Simulation summary

monoclinic hafnium dioxide [P2₁/c], Wᵢ, μ_tot(q = +3) = 1 μB, μ_tot(q = +2) = 0 μB by HISS (remark: the host also self-traps holes; such values missed their lab check) => full width at half maximum of the emission band at 0 K for hole capture at charge +2 0.48 eV
wurtzite aluminium nitride, Re_Al, μ_tot(q = +3) = 1 μB, μ_tot(q = +2) = 2 μB by DD-r2SCAN (remark: such values missed their lab check) => free-to-bound emission linewidth at 0 K (electron capture in charge state +3) 0.58 eV